Computed values

Calculations on AlHCl(ads) → AlCl(ads) + H(ads) on the Ni(111) surface with harmonic transition-state theory on r2SCAN+rVV10//rev-vdW-DF2 (remark: the same calculation in rev-vdW-DF2 missed its lab check on barriers; the saddle is mainly another motion than the bond's breaking) yield a lg(k_fwd/s⁻¹) at 200 °C of 10.2, a lg(k_fwd/s⁻¹) at 300 °C of 10.7, a lg(k_fwd/s⁻¹) at 400 °C of 11.0 and a log10 of the backward rate constant in site⁻¹ s⁻¹ at 300 °C and unit coverages of 3.7. With LAK on r2SCAN geometries, we obtain for an H atom (neighbours In at 1.86 Å (which has 5 O), In at 1.90 Å (5 O); nearest O at 2.35 and 2.46 Å) at an O vacancy holding one H (charge 0; as H on metal; the missing O was bonded to 3 In and 1 Ga; nearest metals In at 1.8 Å, In at 1.9 Å, In at 2.5 Å, In at 3.3 Å and In at 3.4 Å) in In-Ga-Zn oxide (amorphous, 4:1:1 metal atomic ratio) (remark: a learned potential made the glass; it may ionize in a larger cell; this form is never the stable one in HSE06) a site-projected s spin magnetisation (PAW sphere) of 0.004 electrons. With RPBE//rev-vdW-DF2, we obtain for scission of CH2CHCCH* into CH2CHCC* and H* on the (011) face of PtSi terminated by Si (axes b < a < c) (remark: not checked against measurements; the surface itself rearranges) a ΔrE for separately adsorbed species of 0.86 eV. With r²SCAN, we obtain for a substitutional zirconium impurity at the silicon site (ZrSi) in beta-Si3N4 (q = 0) (remark: such values missed their lab check; the frozen core may make Si's shifts 10 to 20% too large) a silicon 2p initial-state chemical shift in binding energy, referenced to the perfect lattice and averaged over the 2 atoms in the lower-valued of 2 distinct sets lying 3.0 Å from the centre of the defect of -0.19 eV, an initial-state ΔEB(Si 2p) w.r.t. perfect crystal (one atom at r = 3.0 Å from defect center, higher-valued of 2 site types at this r) of -0.05 eV, an initial-state contribution to the Si 2p XPS binding-energy shift from the pristine crystal, averaged over 2 atoms 3.1 Å from the defect centre of -0.09 eV, a silicon 2p initial-state core-level shift (CLS) in binding energy with respect to the pristine crystal, for the one atom with the lower value among 2 inequivalent types 3.2 Å from the center of the defect of -0.22 eV, a mean Si 2p BE shift vs. defect-free bulk in the initial-state approximation (2 atoms 3.2 Å from the defect centre, higher-valued of 2 groups at this distance) of -0.10 eV and an initial-state Si 2p core-level binding energy shift relative to the pristine crystal for an atom 3.7 Å from the defect center of 0.20 eV. With r2SCAN + Boltzmann transport with a constant mean free path, we obtain for hexagonal HfCo3B2 [P6/mmm] (r2SCAN-relaxed structure) (remark: this method missed its lab check; the lattice has imaginary phonons at 295 K in one or more functionals; the bands' parts of the mean Hall coefficient nearly cancel, so unequal scattering could change even its sign; so anisotropic that a polycrystal's value can lie far from the mean) an apparent carrier density 1/(e·abs(⟨RH⟩)) at 295 K of 10.0 ×10²² cm⁻³ and a Hall mobility per nm of mean free path at 295 K of 0.523 cm2/V·s. Calculations on a substitutional boron impurity at the silicon site (BSi) in tetragonal HfSiO4 [I41/amd] (0 charge state, S = 1/2, symmetry close to Cs) with r2SCAN on HSE06 geometries yield a N↑ − N↓ summed over all B atoms of -0.02 electrons, a N↑ − N↓ summed over all Hf atoms of -0.02 electrons, a N↑ − N↓ summed over all O atoms of 1.04 electrons and a N↑ − N↓ summed over all Si atoms of 0.00 electrons. With PBE0-D3(BJ)//ωB97X-D3(BJ), we obtain for the gas-phase dissociative ionization e⁻ + WF5(OiPr) → WF5 + OiPr⁺ (rearranged) + 2 e⁻ (remark: not checked against measurements) an Eth (thermochemical, 0 K) of 9.59 eV. With rev-vdW-DF2, we obtain for surface-bound MoOBr2 on (001)-oriented, Mo/N-terminated beta-phase Mo2N (remark: some starts fell apart, so it may be short-lived) a shortest molybdenum-molybdenum bond from adsorbate to surface of 2.71 angstrom, a d_min(Br–Mo), adsorbate Br to surface Mo of 2.69 angstrom, a d_min(O–Mo), adsorbate O to surface Mo of 2.03 angstrom, a Mo–Br bond distance in the adsorbate of 2.53 angstrom and a Mo–O bond distance in the adsorbate of 1.79 angstrom. With ωB97M-V//ωB97X-D3(BJ), we obtain for the gas-phase dissociation Mg(OH)(OEt)⁻ → Mg(OEt)⁻ + OH (remark: not checked against measurements) a dissociation energy at 0 K of 3.63 eV. With DD-PBE0 on HSE06 geometries, we obtain for an iron–hydrogen defect pair (Fe_{i}–H_{i}) in diamond cubic Si [Fd-3m] (charge +1, spin 1, about Cs symmetry, nucleus: Si with 1 H at 1.64 Å, 4 Si at 2.36 to 2.55 Å and 1 Fe at 2.44 Å, 2.44 Å from the atom with the most spin) a local spin population from Voronoi analysis of -0.036 electrons. With ωB97M-V//r2SCAN+rVV10, we obtain for MoCl5 adsorbed on α-cristobalite SiO2(101) with 4.9 single silanols per nm² (coverage 0.61 per nm², intact) (remark: the same calculation in r2SCAN+rVV10 missed its lab check) an adsorption energy (negative if bound) of -0.97 eV. Calculations on a substitutional titanium impurity at the hafnium site (TiHf) in orthorhombic HfZrO4 [Cmmm] with r2SCAN with HSE06 band edges (remark: a further charge may be stable; this method missed its lab check) yield a highest stable charge q of 0.00 e.